amorphous Si3N4, surface groups: 4.3 NH2/nm² + 4.3 NH/nm², WCl5 adsorbed on a full inhibitor layer of acetic acid (bound by AcOH + NH2* → C2H3O2* + NH3; 4.3 per nm²), less one molecule per cell,, 1.16 nm² cell
functional: transition-state theory on HSE06-D3(BJ)//r2SCAN+rVV10
remark: not checked against measurements; one patch of a glass that a learned potential made; the slab has a lower form; with estimated vibrations
activation energy for molecular desorption from the Arrhenius equation at 400 °C: 1.30 eV
log10(k_des/s⁻¹) for molecular desorption at 250 °C: 5.6
log10(k_des/s⁻¹) for molecular desorption at 400 °C: 8.4
log10(k_des/s⁻¹) for molecular desorption at 550 °C: 10.1

gas-phase reaction V(NEtMe)4 + NH3 → V(NH2)(NEtMe)3 + HNEtMe
functional: ωB97M(2)//PBE0-D3(BJ)
remark: not checked against measurements; the barrier from the reactants' complex may be much higher
one-step activation enthalpy at 298 K relative to the separated reactants: 58.6 kJ/mol

RhCp(CO)2 adsorbed on Rh(111)
functional: r2SCAN+rVV10//rev-vdW-DF2
remark: the same calculation in rev-vdW-DF2 missed its lab check on binding energies; the slab's lower magnetic state isn't used
free energy of adsorption with harmonic vibrational contributions at 200 °C and 10 Pa: -2.24 eV
free energy of adsorption with harmonic vibrational contributions at 300 °C and 10 Pa: -1.95 eV
free energy of adsorption with harmonic vibrational contributions at 400 °C and 10 Pa: -1.67 eV

amorphous Al2O3 surface with OH at an areal density of 7.2 nm⁻², surface Al atom (bonded to 4 O, and to N of the adsorbate; 1.7 Å below the adsorbate-free surface's top heavy atom) beside intact adsorbed SiMe3(NMe2), coverage 0.90 per nm²
functional: r2SCAN on r2SCAN+rVV10 geometries
remark: one small patch, and a learned potential made the glass; the surface is metastable, as it has a lower form
Bader charge on Al in the ground state: 2.51 e
net Bader charge of the core-ionized aluminum atom, core-hole charge included: 2.88 e

wurtzite beryllium oxide, vacancy on the O sublattice, charge +2, no free-carrier scattering, averaged over directions
functional: r2SCAN + T-matrix and Boltzmann transport
remark: this method missed its lab check on dopants that give free carriers; the defect's scattering is probably a little low; a lower structure may have been missed; this charge state may not be the stable one
phononic thermal conductivity at room temperature with 1 × 10¹⁷ defects per cubic centimeter: 353 W m⁻¹ K⁻¹
κ_ph (T = 300 K, n_def = 1 × 10¹⁸ cm⁻³): 347 W m⁻¹ K⁻¹
κ_lat(300 K) at a defect concentration of 1×10¹⁹ cm⁻³: 302 W m⁻¹ K⁻¹
phonon thermal conductivity at room temperature and a defect density of 1 × 10²⁰ cm⁻³: 158 W m⁻¹ K⁻¹
κ_L at room temperature with 1 × 10²¹ defects/cm³: 51.3 W m⁻¹ K⁻¹

gas-phase dissociation AcOnBu⁺ (rearranged) → CH3C(O)OCH2⁺ + nPr, parent molecule: butyl acetate
functional: ωB97M-V//ωB97X-D3(BJ)
remark: not checked against measurements
dissociation energy at 0 K: 2.00 eV

Ru(10-10) (clean surface), reaction SiMe3(NMe2) → C5H14NSi* + H* (by C-H scission; SiMe3(NMe2) = (dimethylamino)trimethylsilane), 0.92 nm² cell, gas at 10 Pa
functional: transition-state theory on optB88-vdW//r2SCAN+rVV10
remark: r2SCAN+rVV10 missed its lab check on sticking probabilities; its electronic state is in doubt; r2SCAN+rVV10's magnetism here may be an artefact
Arrhenius parameter E_a for the rate constant from the adsorbed state at 250 °C: 0.30 eV
decadic logarithm of the rate coefficient in s⁻¹ for reaction out of the adsorbed state at 250 °C: 9.8
base-10 logarithm of the reverse rate coefficient in s⁻¹ at 250 °C: 4.5
log10 of the reaction probability per impingement at T = 250 °C: 0.0

ZB gallium arsenide, carbon substitutional on arsenic (C(As)), charge -1, no free-carrier scattering, 1e20 defects/cm³
functional: HSE06 (partly with r2SCAN force constants) + T-matrix and Boltzmann transport
remark: the same calculation in r2SCAN missed its lab check on dopants that give free carriers; the defect's scattering is probably a little low
lattice thermal conductivity at room temperature with a boundary scattering length of 20 nm: 5.71 W m⁻¹ K⁻¹
lattice thermal conductivity at room temperature with a boundary scattering length of 100 nm: 11.9 W m⁻¹ K⁻¹
lattice thermal conductivity at room temperature with a boundary scattering length of 1000 nm: 22.5 W m⁻¹ K⁻¹

YAG (YAG) (Ia-3d), phosphorus substitutional on yttrium (P(Y))
functional: DFT (r2SCAN)
nearest-neighbor P-O distance (charge state +2): 1.53 Å
P dopant offset from the lattice site at q = +2: 1.08 Å
nearest-neighbor P-O distance (charge state 0): 1.69 Å
P dopant offset from the lattice site at q = 0: 0.80 Å

OH/H-terminated GaN(10-10) (one OH per surface Ga, one H per surface N), etch step *NH + HCl(g) → Cl (on 1 Ga) + *NH-H (HCl splitting its H-Cl bond), 0.99 nm² cell
functional: r2SCAN+rVV10
zero-point vibrational energy (ZPVE) contribution to the reaction energy from isolated reactants to product: 0.14 eV

hydroxylated α-cristobalite SiO2(101) surface with a single-silanol density of 4.9 OH/nm², etch step (*O)3SiF + HCl(g) → (*O)2SiClF + *OH (HCl breaking the Si-O back bond), 1.63 nm² cell
functional: r2SCAN+rVV10
ΔZPE of activation from the adsorbed state: 0.04 eV
zero-point vibrational energy correction to the TS energy, with separated reactants as the zero of energy: 0.09 eV
zero-point correction to the adsorption energy before reaction: 0.06 eV
change in zero-point energy from the separated reactants to the product: 0.13 eV

diamond cubic silicon (Fd-3m), carbon–gold complex (C(Si)–Au(Si)), charge -1, spin 1, about C3v symmetry, nucleus: Si with 4 Si at 2.35 to 2.38 Å, 5.51 Å from the atom with the most spin, mean of 3 alike
functional: r2SCAN on HSE06 geometries
remark: the isotropic part lacks core polarization
A_iso(²⁹Si): -5.49 MHz
²⁹Si anisotropic HFCC A_aniso (A∥ = A_iso + 2A_aniso): -0.52 MHz

solid W(C8H10NO)2O2 (C8H10NO has SMILES CC(C)([O-])c1ccccn1), molecular crystal, space group Pbca, 8 formula units per primitive cell
functional: rev-vdW-DF2
remark: this method missed its lab check on differences between like compounds; this functional's sublimation energies depend on the pseudopotentials
static-lattice sublimation energy: 173.8 kJ/mol
heat of sublimation at 298 K (approximated as static energy − 2RT): 168.9 kJ/mol
cohesive energy of the crystal relative to unrelaxed molecules: 184.9 kJ/mol
ΔE_intra (crystal conformation → relaxed gas-phase conformation): -11.1 kJ/mol

clean Si(001)-2×1 with its top two layers of Ge, reaction PH3(g) → PH2* + H* (dissociative adsorption) at the two atoms of one dimer (bare Ge and bare Ge), 2.36 nm² cell
functional: r2SCAN+rVV10
d(P-Ge) of the new bond, product: 2.34 Å
d(H-Ge) of the new bond, product: 1.54 Å

fcc Ir (Fm-3m), Be on Ir's site
functional: DFT (r2SCAN)
remark: the same calculation in PBEsol missed its lab check
defect relaxation volume: -3.7 Å3
slope of the defect formation energy versus biaxial strain in the (111) plane (tensile positive): 130 meV/%
strain derivative of the defect formation energy under uniaxial tension along [100]: 38 meV/%

zinc-blende InP (F-43m), Y on In's site
functional: hybrid DFT (HSE06)
single stable charge state of the dopant: 0.00 e